{"formula": "reduced-density amorphous InGaZnO4 (ρ = 5.53 g cm⁻³)", "case": "O atom (bonded to 2 In and 1 Zn; 1.98 Å from the defect) at an O vacancy holding two H (charge +2; as one H on metal and a hydroxyl; the missing O was bonded to 4 In; nearest metals In at 2.3 Å, In at 2.3 Å, In at 2.3 Å, In at 2.6 Å and Ga at 3.6 Å)", "xc": "r2SCAN", "remark": "such values missed their lab check; a learned potential made the glass", "¹⁷O NMR quadrupolar coupling parameter C_Q [MHz]": -5.26, "η (EFG)": 0.73}
{"formula": "non-crystalline In–Ga–Zn oxide with [In]:[Ga]:[Zn] = 2:2:1", "case": "O atom (of a hydroxyl; neighbours Zn at 2.02 Å (which has 4 O), In at 2.12 Å (5 O); H at 0.978 Å; 0.98 Å from the defect) at interstitial H (charge +1; as a hydroxyl; nearest metals Zn at 2.4 Å, In at 2.4 Å, Zn at 2.6 Å, Ga at 2.7 Å and Zn at 2.9 Å)", "xc": "HSE06 on r²SCAN geometries", "remark": "such values missed their lab check; a learned potential made the glass", "¹⁷O NMR quadrupolar coupling parameter C_Q [MHz]": 6.84, "η (EFG)": 0.52}